Simulation summary

compound & symmetry & theory & formation energy [eV/atom] & experiment \\
\hline
orthorhombic In9 Ir4 Y11 & No. 65 & DFT-r2SCAN & -0.77 & - \\
Ca3MgBr6Cl2 & C2/m & r2SCAN+rVV10 & -2.25 & - \\
Sc2NiIr & P4/mmm & DFT-r2SCAN & -0.81 & - \\
hexagonal Si1 Sn2 Sr6 & No. 189 & DFT-r2SCAN & -0.62 & - \\
monoclinic Br8 Pb2 Tl3 & No. 12 & r2SCAN+rVV10 & -0.84 & - \\
monoclinic O7 P2 Zn2 & No. 5 & DFT-r2SCAN & -2.13 & O7 P2 Zn2 (C2/c): formation enthalpy -600 kcal/mol (single crystal, 298.15 K) \\
monoclinic K2 Mg2 S1 Se2 & No. 12 & r2SCAN+rVV10 & -1.51 & - \\
monoclinic Ir3 Si2 Zr1 & No. 12 & DFT-r2SCAN & -0.91 & - \\
monoclinic C$_{12}$H$_{16}$N$_4$O$_6$S & No. 4 & r2SCAN+rVV10 & -0.36 & - \\
monoclinic Br8 In1 Pu2 Rb1 & No. 10 & r2SCAN+rVV10 & -1.68 & - \\
monoclinic In2 S3 Zr1 & No. 11 & r2SCAN+rVV10 & -1.11 & - \\
La2AuGa7 & P4mm & DFT-r2SCAN & -0.65 & - \\
Na2Ca3Br8 & C2/m & r2SCAN+rVV10 & -2.13 & - \\
YZr11 & P6/mmm & DFT-r2SCAN & 0.07 & - \\
monoclinic Br6 Cu2 Fe1 & No. 15 & r2SCAN+U+rVV10 & -0.50 & - \\
tetragonal Ag1 C1 Ir1 Sr2 & No. 123 & DFT-r2SCAN & -0.28 & - \\
trigonal Br6 Np1 Sn1 & No. 163 & r2SCAN+U & -1.31 & - \\
NiAs-type MgSe & - & DFT-r2SCAN & -1.45 & MgSe (rocksalt, Fm-3m): formation enthalpy -272.3 kJ/mol (298 K) \\
tetragonal P1 Rh5 Sn1 & No. 123 & DFT-r2SCAN & -0.46 & - \\
monoclinic C$_4$H$_6$N$_4$O & No. 14 & r2SCAN+rVV10 & -0.32 & - \\
K2SrCd2Se4 & C2/m & r2SCAN+rVV10 & -1.34 & - \\
tetragonal ordered Mg$_{0.875}$Zn$_{0.125}$ & No. 139 & DFT-r2SCAN & 0.01 & - \\
orthorhombic C4 N4 Te1 & No. 19 & r2SCAN+rVV10 & 0.52 & - \\
hexagonal Fe3 Si1 Zr2 & No. 194 & DFT-r2SCAN & -0.46 & - \\